Computed values

Calculations on dissociative electron attachment to gas-phase RhOF2 yielding F⁻ and RhOF with PBE0-D3(BJ)//ωB97X-D3(BJ) (remark: not checked against measurements) yield a thermochemical threshold at 0 K of 0.09 eV.

Calculations on the gas-phase dissociative ionization e⁻ + SeH(OEt) → SeH + OEt⁺ (rearranged) + 2 e⁻ with B2GP-PLYP-D3(BJ)//ωB97X-D3(BJ) (remark: not checked against measurements) yield a thermochemical threshold at 0 K of 8.42 eV.

With PBE0-D3(BJ)//ωB97X-D3(BJ), we obtain for the gas-phase dissociative ionization e⁻ + Hf(OEt)3 → Hf(OEt)2⁺ + OEt + 2 e⁻ (remark: not checked against measurements; a structure keeps a stray imaginary mode) a thermochemical threshold at 0 K of 10.73 eV.

With CCSD(T)//ωB97X-D3(BJ), we obtain for the gas-phase dissociative ionization e⁻ + SiCl(OMe)2 → SiCl(OMe) + OCH3⁺ (rearranged) + 2 e⁻ (remark: not checked against measurements) a thermochemical threshold at 0 K of 10.02 eV.

Calculations on the dipolar dissociation (DD) channel e⁻ + InHBr → Br⁻ + [InH]⁺ + e⁻ (gas phase) with CCSD(T)//ωB97X-D3(BJ) (remark: not checked against measurements) yield a thermochemical threshold at 0 K of 6.89 eV.

Calculations on the gas-phase dissociative electron attachment e⁻ + SnCl(NMe2)2 → SnCl(NMe2)⁻ + NMe2 with B2GP-PLYP-D3(BJ)//ωB97X-D3(BJ) (remark: not checked against measurements) yield a thermochemical threshold at 0 K of -0.13 eV.

Calculations on the gas-phase ion-pair formation e⁻ + SiMe3(CF3) → SiMe2(CF3)⁺ + CH3⁻ + e⁻ with PBE0-D3(BJ)//ωB97X-D3(BJ) (remark: not checked against measurements) yield a thermochemical threshold at 0 K of 11.20 eV.

With r²SCAN-D4//ωB97X-D3(BJ), we obtain for the reaction Sb(SiH3)2(g) + e⁻ → Sb(SiH3)(g) + SiH3⁺(g) + 2e⁻ (remark: not checked against measurements) a thermochemical threshold at 0 K of 10.59 eV.

With ωB97M-V//ωB97X-D3(BJ), we obtain for the gas-phase dissociative electron attachment e⁻ + IrCp2 → IrCp⁻ + Cp (remark: not checked against measurements) a thermochemical threshold at 0 K of 3.49 eV.

Calculations on the gas-phase dissociative ionization e⁻ + Et2O → CH3CHOCH2CH3⁺ + H + 2 e⁻ (parent molecule: diethyl ether) with r²SCAN-D4//ωB97X-D3(BJ) yield a thermochemical threshold at 0 K of 10.00 eV.

Calculations on the electron-attachment-induced fragmentation of vapor-phase MgI(NH2) into Mg(NH2)⁻ and neutral I with r²SCAN-D4//ωB97X-D3(BJ) (remark: not checked against measurements) yield a thermochemical threshold at 0 K of 2.55 eV.

Calculations on the gas-phase dissociative electron attachment e⁻ + AlEt3 → AlEt2⁻ + C2H5 with r²SCAN-D4//ωB97X-D3(BJ) (remark: not checked against measurements) yield a thermochemical threshold at 0 K of 2.12 eV.

Calculations on the gas-phase dissociative ionization e⁻ + GaCl2(NHtBu) → GaCl2 + NHtBu⁺ (rearranged) + 2 e⁻ with PBE0-D3(BJ)//ωB97X-D3(BJ) (remark: not checked against measurements) yield a thermochemical threshold at 0 K of 8.26 eV.

With ωB97M-V//ωB97X-D3(BJ), we obtain for the reaction AlCl(NH2)2(g) + e⁻ → AlCl(NH2)(g) + NH2⁺(g) + 2e⁻ (remark: not checked against measurements) a thermochemical threshold at 0 K of 15.77 eV.

With PBE0-D3(BJ)//ωB97X-D3(BJ), we obtain for the gas-phase ion-pair formation e⁻ + TaCl5(py) → TaCl4(py)⁺ + Cl⁻ + e⁻ (py: pyridine) (remark: not checked against measurements) a thermochemical threshold at 0 K of 6.58 eV.

With CCSD(T)//ωB97X-D3(BJ), we obtain for the gas-phase dissociative ionization e⁻ + disilazane → NSi2H6⁺ (rearranged) + H + 2 e⁻ (remark: not checked against measurements) a thermochemical threshold at 0 K of 10.46 eV.

Calculations on dissociative electron attachment to gas-phase SeO2 yielding O⁻ and SeO with r²SCAN-D4//ωB97X-D3(BJ) (remark: not checked against measurements) yield a thermochemical threshold at 0 K of 2.61 eV.

Calculations on the gas-phase ion-pair formation e⁻ + AlMe2Br → AlMe2⁺ + Br⁻ + e⁻ with CCSD(T)//ωB97X-D3(BJ) (remark: not checked against measurements) yield a thermochemical threshold at 0 K of 7.48 eV.

With r²SCAN-D4//ωB97X-D3(BJ), we obtain for the gas-phase dissociative electron attachment e⁻ + Zr(CH2tBu)Cl3 → Zr(CH2tBu)Cl2 + Cl⁻ (remark: not checked against measurements) a thermochemical threshold at 0 K of 1.56 eV.

Calculations on the gas-phase dissociative ionization e⁻ + ZrCl3(StBu) → ZrCl2(StBu)⁺ + Cl + 2 e⁻ with ωB97M-V//ωB97X-D3(BJ) (remark: not checked against measurements) yield a thermochemical threshold at 0 K of 11.58 eV.

With PBE0-D3(BJ)//ωB97X-D3(BJ), we obtain for the gas-phase dissociative electron attachment e⁻ + SnH2(OMe2) → SnH(OMe2)⁻ (as loosely held pieces) + H (remark: not checked against measurements) a thermochemical threshold at 0 K of 1.70 eV.

Calculations on the gas-phase dissociative ionization e⁻ + PMe2(iPr) → PMe(iPr)⁺ + CH3 + 2 e⁻ with ωB97M-V//ωB97X-D3(BJ) (remark: not checked against measurements) yield a thermochemical threshold at 0 K of 10.41 eV.

Calculations on the reaction Y(OH)3(g) + e⁻ → Y(OH)2(g) + OH⁺(g) + 2e⁻ with CCSD(T)//ωB97X-D3(BJ) (remark: not checked against measurements) yield a thermochemical threshold at 0 K of 18.27 eV.

With r²SCAN-D4//ωB97X-D3(BJ), we obtain for the ionizing electron–molecule collision e + Ba(OH) → OH + Ba⁺ + 2e in the gas phase (remark: not checked against measurements) a thermochemical threshold at 0 K of 9.72 eV.